Computed values

## Ir (R-3m)
r2SCAN results
maximum ρλ over the transport axes: 6.19 ×10⁻¹⁶ Ω m²